compound  symmetry  system  theory  E<sub>surf</sub> [J/m2]
La6P5F  C2/m  (10-1) surface, ending in La6P5F over La6P5F  r2SCAN+rVV10  0.82
YbHgSn  P6<sub>3</sub>mc  (10-10) surface, top layer HgSn, then 2 Yb  DFT (r2SCAN)  0.96
CuMnSbO<sub>6</sub>  P4<sub>2</sub>nm  (100) surface, top layer 3 O, then CuMnSb, pattern: 1 of 2 that end so  r2SCAN+U  1.26
SrMo<sub>3</sub>O<sub>6</sub>(PO<sub>4</sub>)<sub>2</sub>  P2<sub>1</sub>/m  (001) surface, top layer O, then O and O  r2SCAN+U  0.56
SrZn2Sn2  P21/m  (100) surface, ending in Zn over SrZnSn  DFT (r2SCAN)  0.63
SmAu2Al2  P4/nmm  (100) surface, ending in SmAu2Al2 over SmAu2Al2  DFT (r2SCAN)  1.38
ScVO<sub>2</sub>(SeO<sub>3</sub>)<sub>2</sub>  P2<sub>1</sub>/c  (001) surface, top layer O<sub>2</sub>Se, then O  DFT (r2SCAN)  0.31
Ba<sub>3</sub>IrO<sub>7</sub>  P4/mbm  (001) surface, top layer half a plane of Ba<sub>2</sub>O, then 2 O  DFT (r2SCAN)  0.95
KY(SeO<sub>3</sub>)<sub>2</sub>  Pnma  (101) surface, top layer O, then 2 K  DFT (r2SCAN)  0.34
Hf<sub>3</sub>O<sub>3</sub>N<sub>2</sub>  Cm  (010) surface, top layer Hf<sub>3</sub>O<sub>3</sub>N<sub>2</sub>, then Hf<sub>3</sub>O<sub>3</sub>N<sub>2</sub>  DFT (r2SCAN)  1.34
W<sub>2</sub>C  Pnnm  (100) surface, top layer half a plane of C, then W  DFT (r2SCAN)  3.07
Ba2SiS4  Pnma  (010) surface, ending in half a plane of S over Ba2SiS2  r2SCAN+rVV10  0.54